formula; symmetry; case; theory; result
Mo2Sr3N6; Imm2; -; HSE06 + SOC; undoped conductivity σ divided by scattering time τ at 900 K 5.6e-05 ×10¹⁸ per Ω m s
La6PdAu2C; P21/c; 197Au Mössbauer spectrum; r²SCAN; "quadrupole splitting (QS) at the Au site 1.91 mm/s; principal EFG component Vzz at the Au site 15.8 ×10²¹ V/m²; gold electric field gradient (EFG) asymmetry parameter 0.94"